1. YNiCu intermetallic (P$\bar{6}$m2, hexagonal): r2SCAN calculated band gap 0.0 eV
2. rubidium metasilicate (Rb$_{2}$SiO$_{3}$) (P2$_{1}$/c, monoclinic): HSE06 calculated band gap 5.2 eV
3. actinium chromium uranium oxide (AcCrUO$_{6}$) (P$\bar{3}$1c, trigonal): HSE06 calculated band gap 3.2 eV
4. cesium sodium thorium chloride (CsNaThCl$_{6}$) (P$\bar{3}$1c, trigonal): HSE06 calculated band gap 6.8 eV